DFT results

At the HSE06 hybrid DFT level, interstitial H next to interstitial O in InGaZnO4 (P2/m) (with its cations ordered, in its lowest form at each charge) (remark: it may have changed its form; not checked against measurements) shows an E_form(ε_biax = -2%) − E_form(ε_biax = 0), (001) plane, q = -1, E_F = E_V of 440 meV.
According to HSE06 hybrid DFT, Al on Hf's site next to F on O's site in HfZrO4 (Pc) (an ordered alloy, in its lowest form at each charge) (remark: the supercell may bias an open shell's anisotropy; a charge isn't stable at this strain; not checked against measurements) has an E_form(ε_biax = -2%) − E_form(ε_biax = 0), (001) plane, q = -1, E_F = E_V of -64 meV.
At the HSE06 hybrid DFT level, F on O's site next to interstitial H in monoclinic HfO2 (P21/c) (in its lowest form at each charge) (remark: it may have changed its form; not checked against measurements) shows an E_form(ε_biax = -2%) − E_form(ε_biax = 0), (001) plane, q = 0 of 2 meV.
At the HSE06 hybrid DFT level, the H-F pair (H_i–F_O) in alpha-Al2O3 (R-3c) (minimum-energy configuration at every charge state) (remark: it may have changed its form; not checked against measurements) shows an E_form(ε_biax = -2%) − E_form(ε_biax = 0), (001) plane, q = 0 of 162 meV and an E_form(ε_biax = +2%) − E_form(ε_biax = 0), (001) plane, q = 0 of -496 meV.
At the GGA-PBEsol level, a Mn-on-Ta substitution (Mn_Ta) in B1 TaC (remark: it may have changed its form; not checked against measurements) shows a formation energy shift under -2% in-plane biaxial strain on (001) of -334 meV and a formation energy shift under +2% in-plane biaxial strain on (001) of 150 meV.
At the HSE06 hybrid DFT level, a Na-on-Ga substitution (Na_Ga) in β-Ga2O3 (minimum-energy configuration at every charge state) (remark: the supercell may bias an open shell's anisotropy; a charge isn't stable at this strain; not checked against measurements) shows an E_form(ε_biax = -2%) − E_form(ε_biax = 0), (001) plane, q = -1, E_F = E_V of 292 meV and a change in defect formation energy at -1% strain under uniaxial stress along [100], charge state -1, Fermi level at the VBM of 37 meV.
At the HSE06 hybrid DFT level, B on Si's site next to interstitial H in 4H-SiC (P63mc) (in its lowest form at each charge) (remark: a charge isn't stable at this strain; not checked against measurements) shows an E_form(ε_biax = -2%) − E_form(ε_biax = 0), (001) plane, q = -1, E_F = E_V of -458 meV.